| crystal | case | theory | lowest Wiberg bond order from Pt to ammonia | highest Wiberg bond order from Pt to ammonia | Wiberg bond order from Pt to hydroxide |
|---|---|---|---|---|---|
| aqueous [Pt(NH3)3(OH)]⁺ | square planar, singlet | ωB97M-V/SMD//B3LYP-D4 with no outer waters | 0.41 | 0.42 | 0.46 |